{"formula": "CsB3O5", "sg": "Fdd2", "xc": "DFT (PBE)", "formation energy [eV per atom]": -2.39}
{"formula": "TlTaS3", "sg": "Pnma", "xc": "DFT (PBE)", "formation energy [eV per atom]": -0.81}
{"formula": "Pb(AsF6)F3", "sg": "C2/c", "xc": "r2SCAN meta-GGA", "formation energy [eV per atom]": -2.13}
{"formula": "monoclinic SiAs", "sg": "C2/m", "xc": "r2SCAN meta-GGA", "formation energy [eV per atom]": -0.12}
{"formula": "Ho3S4", "sg": "I-43d", "xc": "DFT (PBE)", "formation energy [eV per atom]": -1.98}
{"formula": "MgCuAlH6", "sg": "P42nm", "xc": "r2SCAN meta-GGA", "formation energy [eV per atom]": -0.03}
{"formula": "K2NaGaP2", "sg": "Ibam", "xc": "DFT (PBE)", "formation energy [eV per atom]": -0.48}
{"formula": "Sn2P2S6", "sg": "P-1", "xc": "r2SCAN+rVV10", "formation energy [eV per atom]": -0.42}
{"formula": "Co3Ni", "sg": "Pnma", "xc": "r2SCAN meta-GGA", "formation energy [eV per atom]": 0.02}
{"formula": "Li6AgCl8", "sg": "Fm-3m", "xc": "r2SCAN meta-GGA", "formation energy [eV per atom]": -1.74}
{"formula": "NaBiCu2F8", "sg": "I422", "xc": "r2SCAN meta-GGA", "formation energy [eV per atom]": -2.31}
{"formula": "Cu2Ni3O5", "sg": "C2/c", "xc": "r2SCAN meta-GGA", "formation energy [eV per atom]": -0.97}
{"formula": "TiNbAl6", "sg": "P4/mmm", "xc": "r2SCAN meta-GGA", "formation energy [eV per atom]": -0.45}
{"formula": "Ba2Ag2NiO2Se2", "sg": "I4/mmm", "xc": "r2SCAN meta-GGA", "formation energy [eV per atom]": -1.46}
{"formula": "CsSnIO6", "sg": "P312", "xc": "r2SCAN+rVV10", "formation energy [eV per atom]": -1.21}
{"formula": "CaTe2O5", "sg": "P21/c", "xc": "r2SCAN meta-GGA", "formation energy [eV per atom]": -1.76}
{"formula": "RbYO2", "sg": "R-3m", "xc": "HSE06 hybrid DFT", "formation energy [eV per atom]": -2.77}
{"formula": "Pb2CdF6", "sg": "P-3m1", "xc": "PBE0", "formation energy [eV per atom]": -2.37}
{"formula": "SrAu2SnSe4", "sg": "I222", "xc": "HSEsol", "formation energy [eV per atom]": -0.74}
{"formula": "KLi2MnF6", "sg": "P2/m", "xc": "r2SCAN+U", "formation energy [eV per atom]": -2.95}
{"formula": "SrNiO2", "sg": "Cmcm", "xc": "r2SCAN+U", "formation energy [eV per atom]": -2.01}
{"formula": "LiRaTeF", "sg": "P4/nmm", "xc": "HSE06 hybrid DFT", "formation energy [eV per atom]": -2.43}
{"formula": "GdRh4B4", "sg": "P42/nmc", "xc": "r2SCAN meta-GGA", "formation energy [eV per atom]": -0.62}
{"formula": "L21 Mn2TiSi", "xc": "r2SCAN meta-GGA", "formation energy [eV per atom]": -0.41}
{"formula": "Y2AuIn", "sg": "Fm-3m", "xc": "DFT (PBE)", "formation energy [eV per atom]": -0.66}
{"formula": "C2HO2NS2", "sg": "P21/c", "xc": "r2SCAN+D4", "formation energy [eV per atom]": -0.49}
{"formula": "TcSiB", "sg": "Pnma", "xc": "r2SCAN meta-GGA", "formation energy [eV per atom]": -0.43}
{"formula": "KGeI3", "sg": "P21/m", "xc": "r2SCAN+rVV10", "formation energy [eV per atom]": -0.83}
{"formula": "PrAlSi", "sg": "I41md", "case": "no spin", "xc": "DFT (PBE)", "formation energy [eV per atom]": -0.66}
{"formula": "Zr2Pd3CuIn2", "sg": "R3m", "xc": "r2SCAN meta-GGA", "formation energy [eV per atom]": -0.63}
{"formula": "Sc2Au3Zn", "sg": "C2/m", "case": "no spin", "xc": "r2SCAN meta-GGA", "formation energy [eV per atom]": -0.73}
{"formula": "gamma-Ag2WO4", "sg": "Fd-3m", "xc": "r2SCAN+rVV10", "formation energy [eV per atom]": -1.40, "experimental value": "Ag2WO4 (phase not stated): formation enthalpy -221.2 kcal/mol (298 K)"}